Simulation summary

AgAlGeS4 (I-4, tetragonal), -1% uniaxial deformation along [001] by DFT-HSE06 => onset of strong absorption (10 per μm) 3.596 eV, reflectance at 589 nm 18.94 %, refractive index at 589 nm 2.541, extinction coefficient at 589 nm 0.000, refractive index at 193 nm 2.844, extinction coefficient at 193 nm 1.887
MgTiHgGa (Pmmm, orthorhombic) by DFT-PBEsol => transverse speed of sound in a polycrystal 2.474 km/s, elastic Debye temperature 316.3 K
Ga2Al3NP4 (R3m, rhombohedral) by DFT (LDA) (remark: doubtful: it includes the strain energy of another functional's geometry) => formation energy -0.58 eV per atom
In6N2P3As (Cm) by PET-OMat-S (machine-learned potential) => elastic Debye temperature 283.1 K
PbFe2ZrO6 (R32, rhombohedral), at the lattice parameters of PbAl2ZrO6 by DFT-HSE06 => largest spin moment on one atom 3.938 μB
Zr2PdSi2 (P4/mbm, tetragonal) by DFT-PBEsol => volume 16.6 Å³ per atom
HfTi7N8O4 (Imm2), on the lattice of HfZr7N8O4 by DFT-HSE06 => computed band gap 1.94 eV
InSb3S2Te4 (Pm, monoclinic), +2% (001) biaxial strain, out-of-plane dimension fixed by SevenNet-0+D3(BJ) (machine-learned potential) => energy relative to the unstrained cell 5.361 meV/atom, mean in-plane stress, positive in tension 1.465 GPa
Co3AsO8 (R-3m, rhombohedral), under 20 GPa pressure by DFT-PBEsol (remark: doubtful: a reported test of magnetic order or of stability may not show what is said of it) => net magnetic moment 0.17 μB per atom
Mn7Pb (Fm-3m, cubic) by MS2 => density of states within about 0.2 eV of the Fermi level 1.029 states/eV per atom, spin polarisation near the Fermi level -66.48 %, largest spin moment on one atom 3.846 μB
SrCuMn2F8 (Cmmm, orthorhombic), at the lattice parameters of SrCuFe2F8 by DFT-HSE06 (remark: doubtful) => computed band gap 2.22 eV
Ba3Ag3Cd2GaGe6 (F222) by DFT-PBEsol => formation energy -0.41 eV per atom